Computed values

rVV10 gives HfRh4In2Si [P4/mmm, #123] (+2% (001) biaxial strain, out-of-plane dimension fixed) an electronic density of states near the Fermi level (within about 0.2 eV) of 0.562 states/eV per atom.

PBEsol+DMFT gives MnCo3 [R-3m] a maximum dynamically screened moment of a d shell in the paramagnetic state of 2.874 Bohr magnetons and a highest instantaneous on-site magnetic moment of the d electrons of 3.265 Bohr magnetons.

mBEEF gives AgCu3Al6 [P3m1, #156] (in the unit cell of CoCu3Al6) an electronic density of states near the Fermi level (within about 0.2 eV) of 0.219 states/eV per atom.

SevenNet-0 (machine-learned potential) gives V4CdO10 [Amm2, #38] (-0.75% strain applied along the [001] axis) a cell volume per atom of 15.5 Å3/atom.

r2SCAN+rVV10 gives ordered Cd0.75Hg0.25S0.5Te0.5 [R3m, #160] a cell volume per atom of 29.7 Å3/atom.

HISS gives Ta2Ir5RuSi4 [I4/mmm, #139] a cell volume per atom of 13.5 Å3/atom.

CHGNet 0.3.0 (machine-learned potential) gives NiGaPb2O6 [R3] a Voigt–Reuss–Hill shear modulus of 31.41 GPa, a Young's modulus E in the Hill approximation of 84.20 GPa, an elastic constant C11 of 158.6 GPa, an elastic constant C12 of 97.64 GPa, an elastic constant C13 of 56.10 GPa and an elastic constant C33 of 98.65 GPa.

r2SCAN+rVV10 gives YCrO3 [Pnma] (+0.8% uniaxial strain along [100]) (remark: not the ground state; doubtful: the result may have an error that comes from the set-up or the analysis) a conduction-band effective mass of 1.61 m0.

HLE17 gives Hf2VSi2Ge [Cmmm] an electronic density of states near the Fermi level (within about 0.2 eV) of 0.684 states/eV per atom.

GGA-PBEsol gives NdRu2AsP [I4mm, #107] (in the unit cell of LaRu2AsP) a theoretical band gap E_g of 0.00 eV.

HSE06+D3(BJ) predicts that YInCl6 [C2/m] has a median optical transition energy of 10.16 eV.

HISS gives ScPd3B [Pm-3m, #221] (in the unit cell of LaPd3B) a ν_VRH of 0.455.